{"compound": "(100)-oriented Ag2F14ZnZr2 surface", "space_group": "C2/m", "system": "AgF3 termination above Zr", "method": "r2SCAN", "Δz of surface Ag (positive away from the slab center) [angstrom]": -0.38}
{"compound": "ZnV2O6", "space_group": "Pbcn", "system": "(010) surface, ending in 2 O over 4 O", "method": "r2SCAN", "Δz of surface O (positive away from the slab center) [angstrom]": 0.76}